Pd2ZrSr [P4/mmm], (110) slab, 4.8 Å thick film
functional: DFT-r2SCAN
average nearest-neighbor distance: 2.751 Å
z_max − z_min of the slab's atomic positions: 3.002 Å
separation of the closest pair of atoms: 2.564 Å

Mo2SeTe3 [Pm], isolated sheet, layer count 1
functional: r2SCAN+D3(BJ)
average nearest-neighbor distance: 2.643 Å
thickness excluding van der Waals radii: 3.894 Å
length of lattice vector a: 3.399 Å
length of lattice vector b: 6.290 Å

CrBa2O3F [P4/nmm], (100) slab, 5.9 Å thick film
functional: DFT-HSE06
average nearest-neighbor distance: 2.161 Å
z_max − z_min of the slab's atomic positions: 4.056 Å
separation of the closest pair of atoms: 1.821 Å

PbS2 [Pnnm], (010) slab, 10.5 Å thick film
functional: DFT-HSE06
average nearest-neighbor distance: 2.326 Å
z_max − z_min of the slab's atomic positions: 7.513 Å
separation of the closest pair of atoms: 2.064 Å

Ir3Ru [P4/mmm], (110) slab, 5.7 Å thick film
functional: DFT-r2SCAN
average nearest-neighbor distance: 2.627 Å
z_max − z_min of the slab's atomic positions: 3.669 Å
separation of the closest pair of atoms: 2.600 Å

Al2Nb2Ti3 [R-3m], (0001) slab, 20.0 Å thick film
functional: DFT-r2SCAN
average nearest-neighbor distance: 2.653 Å
z_max − z_min of the slab's atomic positions: 18.64 Å
separation of the closest pair of atoms: 2.543 Å

CuYSe2 [P3m1], (11-20) slab, 4.0 Å thick film
functional: DFT-HSE06
average nearest-neighbor distance: 2.471 Å
z_max − z_min of the slab's atomic positions: 2.717 Å
separation of the closest pair of atoms: 2.394 Å

TiZrN2 [I41/amd], (001) slab, 6.6 Å thick film
functional: DFT-r2SCAN
average nearest-neighbor distance: 2.140 Å
z_max − z_min of the slab's atomic positions: 4.620 Å
separation of the closest pair of atoms: 2.016 Å